Calculated properties

Formula; Space group; Method; Result; measured
Sr2PdO3; Immm; r²SCAN+rVV10; "crystallographic density Dx 6.13 g cm⁻³; energy relative to competing phases -39 meV per atom; atomization energy per atom 5.14 eV atom⁻¹"; density 6.06 g/cm³ (X-ray density, X-ray powder diffraction)
Mg2ZnTe3; Cc; r²SCANh; E_f -0.93 eV atom⁻¹; -